Formula	Case	Functional	Remark	Result
initially clean Ru(10-10) after adsorption of 1.1 Cl atoms per nm²	reaction Cl(g) → Cl(surface), cell area 0.92 nm²	rev-vdW-DF2//r2SCAN+rVV10	r2SCAN+rVV10 missed its lab check; its electronic state is in doubt; r2SCAN+rVV10's magnetism here may be an artefact	mean reaction energy (from zero up to this coverage) -4.04 eV
SrO-terminated tetragonal SrTiO3(001), initially bare, with 9.9 O per nm² each replaced by 2 F	reaction O(surface) + F2(g) → 2 F(surface) + 1/2 O2(g), cell area 1.21 nm²	RPBE//r2SCAN+rVV10	not checked against measurements; a rebuilt layer, which a real surface needn't reach	mean reaction energy (from zero up to this coverage) -5.34 eV
initially bare Si(111), with adatoms and rest atoms (2×2), after adsorbing 19.5 F per nm²	reaction HF(g) → F(surface) + 1/2 H2(g), 1.53 nm² cell	r2SCAN+rVV10	this method missed its lab check on metals; a rebuilt layer, which a real surface needn't reach	mean reaction energy (from zero up to this coverage) -1.60 eV
diamond(100)-(2×1), with one H on each dimer atom, after adsorbing 2.0 O per nm²	reaction H2O(g) → O(surface) + H2(g), cell area 1.01 nm²	RPBE//r2SCAN+rVV10	r2SCAN+rVV10 missed its lab check on metals; a rebuilt layer, which a real surface needn't reach	mean reaction energy (from zero up to this coverage) 1.12 eV
H-terminated 4H-SiC(0001) (one H per top Si) with 1.0 H per nm² replaced by Br	reaction H(surface) + 1/2 Br2(g) → Br(surface) + 1/2 H2(g), cell area 0.98 nm²	HSE06//r2SCAN+rVV10	r2SCAN+rVV10 missed its lab check on metals; on the hexagonally stacked one of this polytype's two terraces	mean reaction energy (from zero up to this coverage) -1.24 eV
initially bare α-Al2O3(1-102), after adsorbing 8.2 HF per nm²	reaction HF(g) → HF(surface, split or whole), 1.22 nm² cell	RPBE//r2SCAN+rVV10	not checked against measurements	mean reaction energy (from zero up to this coverage) -1.56 eV; mean reaction energy (from 6.6 per nm² up to this coverage) -1.36 eV
fluorinated anatase TiO2(001), with 4.7 terminal F per nm², after adsorbing 4.7 HF per nm²	reaction HF(g) → HF(surface, split or whole), 1.28 nm² cell	rev-vdW-DF2//r2SCAN+rVV10	not checked against measurements; a rebuilt layer, which a real surface needn't reach	mean reaction energy (from zero up to this coverage) -1.09 eV; mean reaction energy (from 3.1 per nm² up to this coverage) -1.06 eV
cubic-phase TaN (100) surface, bare before adsorption, with 7.8 × 10¹⁴ F atoms/cm² adsorbed	reaction 1/2 F2(g) → F(surface), cell area 0.77 nm²	rev-vdW-DF2//r2SCAN+rVV10	not checked against measurements; r2SCAN+rVV10's magnetism here may be an artefact; the starting surface has a lower form	mean reaction energy (from zero up to this coverage) -4.46 eV; mean reaction energy (from 5.2 per nm² up to this coverage) -4.30 eV
reconstructed C54 TiSi2(001) slab with 5.1 I per nm² adsorbed	reaction HI(g) → I(surface) + 1/2 H2(g), cell area 1.57 nm²	rev-vdW-DF2//r2SCAN+rVV10	not checked against measurements; a rebuilt layer, which a real surface needn't reach	mean reaction energy (from zero up to this coverage) -2.02 eV
initially clean ZrN(100) after adsorption of 14.3 O atoms per nm²	reaction H2O(g) → O(surface) + H2(g), cell area 0.84 nm²	r2SCAN+rVV10	not checked against measurements; a rebuilt layer, which a real surface needn't reach; the slab may be too thin	mean reaction energy (from zero up to this coverage) -1.46 eV